Computed values

Ti2MoNi in No. 123, (110)-oriented surface, t_film = 4.4 Å by EAM (force field) -> surface energy 1.70 J/m²
ScSnO2 in No. 166, (11-20)-oriented surface, t_film = 8.0 Å by DFT-r2SCAN -> surface energy 1.11 J/m²
Rb2LiCrI6 in No. 164, (10-10)-oriented surface, t_film = 20.5 Å by DFT-PBEsol -> surface energy 0.08 J/m²
BaMn2Ge2 in No. 139, (100)-oriented surface, t_film = 8.1 Å by SOGGA (remark: doubtful: it includes the strain energy of another functional's geometry) -> surface energy 1.02 J/m²
NiCu2Al3 in P4/mmm, (110) surface, 10.4 Å film by PET-OMat-S (machine-learned potential) -> surface energy 1.09 J/m²
CaPtGe in No. 198, (001)-oriented surface, t_film = 12.9 Å by DFT-r2SCAN -> surface energy 1.16 J/m²
UAs2 in No. 62, (010)-oriented surface, t_film = 5.7 Å by CHGNet 0.3.0 (machine-learned potential) -> surface energy 0.89 J/m²
Mg2C3 in No. 12, (010)-oriented surface, t_film = 9.3 Å by DFT-r2SCAN -> surface energy 0.77 J/m²
SbP5 in No. 11, (001)-oriented surface, t_film = 16.3 Å by DFT-r2SCAN -> surface energy 0.37 J/m²
Fe6SiGe2 in No. 189, (10-10)-oriented surface, t_film = 16.7 Å by SevenNet-0 (machine-learned potential) -> surface energy 1.46 J/m²
WSnS3Te in No. 44, (110)-oriented surface, t_film = 10.5 Å by vdW-DF2 (remark: doubtful: it includes the strain energy of another functional's geometry) -> surface energy 0.23 J/m²
β-WB in No. 63, (100)-oriented surface, t_film = 7.9 Å by SevenNet-0 (machine-learned potential) -> surface energy 3.04 J/m²
ordered In0.4Al0.6As in No. 8, (010)-oriented surface, t_film = 6.2 Å by DFT-PBEsol -> surface energy 0.73 J/m²
LaPbSbO6 in No. 149, (11-20)-oriented surface, t_film = 10.9 Å by DFT-r2SCAN -> surface energy 1.18 J/m²
Pb2CdS3 in No. 44, (100)-oriented surface, t_film = 4.2 Å by DFT (LDA) (remark: doubtful: it includes the strain energy of another functional's geometry) -> surface energy 0.41 J/m²
Nb2GaC in No. 166, (11-20)-oriented surface, t_film = 7.8 Å by DFT-HSE06 (remark: doubtful: it includes the strain energy of another functional's geometry) -> surface energy 2.56 J/m²
Y4CSn2 in I4/mmm, (100) surface, 9.5 Å film by DFT-r2SCAN -> surface energy 1.17 J/m²
Rb2LiTiCl6 in No. 164, (10-10)-oriented surface, t_film = 12.1 Å by DFT-HSE06 -> surface energy 0.09 J/m²
CuSnBiTe3 in P21/m, (010) surface, 4.2 Å film by PET-OMAD-S (machine-learned potential) -> surface energy 0.24 J/m²
Y3Se2 in No. 167, (10-11)-oriented surface, t_film = 8.5 Å by HISS (remark: doubtful: it includes the strain energy of another functional's geometry) -> surface energy 0.87 J/m²
CaWO4 in P2/c, (010) surface, 5.8 Å film by DFT-r2SCAN -> surface energy 0.34 J/m²
TlCuZrSe3 in Cmcm, (110) surface, 7.4 Å film by MACE-MPA-0 (machine-learned potential) -> surface energy 0.31 J/m²
Mg3MoN3 in Cmcm, (001) surface, 6.7 Å film by DFT-r2SCAN -> surface energy 1.03 J/m²
TiV2C in No. 63, (010)-oriented surface, t_film = 4.3 Å by SevenNet-0 (machine-learned potential) -> surface energy 2.39 J/m²
BaAuSn in No. 187, (11-20)-oriented surface, t_film = 4.9 Å by DFT-r2SCAN -> surface energy 0.64 J/m²
W5Mo7 in No. 12, (100)-oriented surface, t_film = 6.7 Å by r2SCAN+SOC (remark: doubtful: it includes the strain energy of another functional's geometry) -> surface energy 3.34 J/m²
HfZrSn in P4/nmm, (100) surface, 10.2 Å film by DFT-r2SCAN -> surface energy 1.85 J/m²
Li2PbGeSe4 in No. 121, (100)-oriented surface, t_film = 10.3 Å by optPBE-vdW (remark: doubtful: it includes the strain energy of another functional's geometry) -> surface energy 0.43 J/m²
SrCuBi in P-6m2, (11-20) surface, 9.1 Å film by r2SCAN+rVV10+SOC (remark: doubtful: it includes the strain energy of another functional's geometry) -> surface energy 0.86 J/m²
Sc4InSnC2 in P-6m2, (11-20) surface, 8.3 Å film by vdW-DF3-opt2 (remark: doubtful: it includes the strain energy of another functional's geometry) -> surface energy 1.65 J/m²
Ca3IrAl3Si2 in No. 189, (10-10)-oriented surface, t_film = 11.8 Å by HISS+SOC (remark: doubtful: it includes the strain energy of another functional's geometry) -> surface energy 1.09 J/m²
MgAgInSe3 in Cm, (010) surface, 4.2 Å film by PET-OMat-S+D3(BJ) (machine-learned potential) -> surface energy 0.44 J/m²